## tetragonal ordered Cd0.5Hg0.5S (I-42d)
PET-OMat-S (machine-learned potential) results
V/N: 26.6 Å³ per atom

## famatinite-type Cu3SbSe4, hafnium-on-antimony substitution (Hf_Sb), 1 in 4
vdW-DF3-opt2 results
electronic DOS in a window of about ±0.4 eV centered on the Fermi energy: 0.425 states/eV per atom

## BaGdO2 (R-3m)
r²SCAN results
electronic DOS in a window of about ±0.2 eV centered on the Fermi energy: 0.314 states/eV per atom
Fermi velocity averaged over the Fermi surface: 6.012 10⁵ m/s
spin polarization near EF: -10.15 %
largest on-site spin moment: 6.760 μB

## hexagonal Zr4InC2Se (P-6m2), neutral zirconium monovacancy (V_Zr) (site 2 of 2), 32-atom cell
HSEsol+SOC results
electronic DOS in a window of about ±0.4 eV centered on the Fermi energy: 0.283 states/eV per atom

## orthorhombic GaAlAsSb (Pmc2_1)
r²SCAN results
V/N: 25.9 Å³ per atom

## rhombohedral MgCdZn2Te4 (R3m)
GGA-PBEsol results
θD from elastic constants: 191.4 K

## Zr3GaN (Cmcm)
r²SCAN results
V/N: 17.2 Å³ per atom

## tetragonal Ba3In2O5Se (P4/mmm), bismuth-on-selenium substitution (Bi_Se), 1 in 4
LDA results
remark: doubtful: differences from other cells or methods may come from unequal k-meshes, smearings or other settings
largest on-site spin moment: 0.071 μB